Simulation summary

| Formula | Space group | System | Theory | Remark | Result |
|---|---|---|---|---|---|
| NiSi | Pnma | interstitial sulfur ($\mathrm{S_{i}}$) diffusion, at rest S takes a site of Ni and pushes that atom out, at the highest saddle for diffusion along [010], S next to 4 Ni and 3 Si, host Si displaced off the lattice sites | DFT-r2SCAN | - | nearest S–Ni separation 2.04 Å; nearest S–Si separation 2.13 Å; off-center displacement of S from the vacancy at the nearest ideal Si site 1.24 Å; S hop length 2.37 Å |
| S substituting for Al at the Σ3 (111)[1-10] symmetric tilt grain boundary in CsCl-type NiAl | - | 7.04 solute atoms per nm² | DFT-r2SCAN | the solute changed the boundary's structure | shortest S-Ni contact 2.14 Å; shortest S-Al contact 2.41 Å; QTAIM (Bader) atomic charge of the S solute -1.14 e; solute-induced expansion normal to the boundary (relative to the clean boundary) 0.45 Å |